Task: estimate the HSE06 result for the (100) surface of LaPd4Sn2 (P42/mnm) (12.0 Å film).
Answer: vacuum work function 3.18 eV

Task: estimate the r2SCAN result for a B atom occupying a C lattice site (B_C) (site 4 of 4) in Hf₂Ta₅C₇ (#166) (4.76% B).
Answer: unit-cell parameter a 3.192 Å, unit cell dimension c 54.73 Å, average distance from the dopant site to its 6 nearest neighbors 2.250 Å and relative variation of the volume per atom 0.391 %

Task: estimate the PBEsol result for Mg₃La₄Y (#123).
Answer: enthalpy of formation -0.05 eV per atom

Task: estimate the r2SCAN result for a neutral Hf vacancy in MgMnHfSe4 (Imma) (28-atom cell, from the pure elements) (remark: doubtful: it includes the strain energy of another functional's geometry).
Answer: energy of formation 6.61 eV

Task: estimate the PBEsol result for a neutral missing Hg atom (v_Hg) in Ag₂HgGeS₂Te₂ (#42) (32-atom cell).
Answer: DOS within ~0.4 eV of EF 0.290 states/eV per atom

Q: What does OFR2 give for Y3AgZn2 (P4/mmm)?
A: The DOS within ~0.4 eV of EF is 0.796 states/eV per atom.

Q: What does r2SCAN give for a (112̄0)-oriented Cd₃ZnS₄ surface (#160) (4.0 Å film)?
A: The ionisation energy is 6.27 eV.

Task: estimate the PBEsol result for a (110)-oriented CrTiZrN₃ surface (#107) (8.7 Å film).
Answer: vacuum work function 2.99 eV

Q: What does HISS give for ZrFeSb (P63mc)?
A: The DOS within ~0.2 eV of EF is 0.266 states/eV per atom, the spin polarization P close to the Fermi level is -31.76 % and the maximum atom-resolved spin moment is 2.710 μ_B.

Task: estimate the r2SCAN result for Si substituting for In in UIn3 (Pm-3m) (1 in 24) (remark: doubtful: the result may have an error that comes from the set-up or the analysis).
Answer: maximum atom-resolved spin moment 2.474 μ_B

Q: What does mBEEF give for a (101̄0)-oriented PtAgBi₂ surface (#164) (11.5 Å film)?
A: The vacuum work function is 4.27 eV.

Task: estimate the r²SCAN+SOC result for a (112̄0)-oriented In₃Al₂N₄As surface (#160) (5.3 Å film).
Answer: CBM depth below vacuum 4.52 eV

Q: What does PET-OMat-S (machine-learned potential) give for neutral interstitial H (Hᵢ) in Ba₂Sr₂Pd (#123) (30-atom cell, from the pure elements)?
A: The energy of formation is -0.43 eV.

Task: estimate the r2SCAN result for In₄Ga₂P₅As (#6).
Answer: unit-cell parameter a 5.795 Å, cell parameter along the b axis 4.081 Å and unit cell dimension c 12.30 Å

Q: What does optB88-vdW give for the (100) surface of La4HfAs5 (I4) (9.4 Å film) (remark: doubtful: it includes the strain energy of another functional's geometry)?
A: The surface energy σ is 1.08 J/m2.

Task: estimate the HSE06 result for a neutral O vacancy (site 6 of 7) in BaCrP2O7 (P-1) (44-atom cell).
Answer: calculated largest energy gap near the Fermi level 3.768 eV, calculated gap between the highest occupied and lowest unoccupied levels 3.768 eV, total spin moment ms of the cell 16 μ_B and maximum atom-resolved spin moment 3.361 μ_B

Task: estimate the LAK result for MgHf₂O₅ (#63).
Answer: calculated Eg (direct) 5.485 eV

Task: estimate the BEEF-vdW result for Co8Ni (I4/mmm).
Answer: DOS within ~0.4 eV of EF 1.134 states/eV per atom, spin polarization P close to the Fermi level -73.88 % and maximum atom-resolved spin moment 1.674 μ_B

Task: estimate the r2SCAN result for a Cu atom occupying a Pt lattice site (Cu_Pt) in Pt₂Al (#225) (1 in 16).
Answer: substitution energy E_sub 1.15 eV

Q: What does rMGGAC give for a Bi atom occupying a Si lattice site (Bi_Si) (site 2 of 2) in Mg₃FeAl₉Si₅ (#157) (1 in 15)?
A: The DOS within ~0.4 eV of EF is 0.184 states/eV per atom.

Q: What does TM give for the (100) surface of Ba2YO3F (P4/nmm) (4.3 Å film) (remark: doubtful: it includes the strain energy of another functional's geometry)?
A: The surface energy σ is 0.70 J/m2.

Task: estimate the WC result for a thin film exposing the (110) face of Zr₃Fe₂Cu (about 9 Å thick).
Answer: vacuum work function 3.46 eV

Q: What does N12 give for a neutral missing Te atom (v_Te) (next to 3 Ga) in CuGa₅Te₈ (#111) (28-atom cell, from the pure elements) (remark: doubtful: it includes the strain energy of another functional's geometry)?
A: The energy of formation is 2.39 eV.

Q: What does r2SCAN give for a neutral B-on-S antisite defect (B_S) in Nb₄B₂SnS (#187) (32-atom cell, from the pure elements)?
A: The energy of formation is 2.36 eV.